DFT results

| Formula | Symmetry | System | Theory | d$_{min}$(O-Ru) [Å] |
|---|---|---|---|---|
| Ru | P63/mmc | Cu-O pair (Cu on Ru's site and interstitial O), 96-site supercell, 3.10 Å apart, sharing 2 host neighbours, O beside 4 Ru | r²SCAN | 1.88 |